With r2SCAN+rVV10, we obtain for a Cr substitutional on Bi in Bi2Si3O9 (#176) (1/4 substitution) a total magnetization of the cell of 3 μB and a maximum local spin moment of 2.825 μB.
Calculations on a Se substitutional on Co in PtCoO2 delafossite (1/7 substitution) with r2SCAN yield a lattice constant a of 2.864 angstrom, a c lattice constant of 18.01 angstrom, an average distance from the dopant site to its 6 nearest neighbors of 2.023 angstrom and a relative change in mean atomic volume of 3.856 %.
Calculations on Hf2Sn (I4/mmm) with r2SCAN yield an average volume per atom of 21.6 A^3/atom.
With HSE06, we obtain for Mg4PtSi2 (11-20) (#166) (film thickness 11.0 Å) a calculated band gap of 0.00 eV.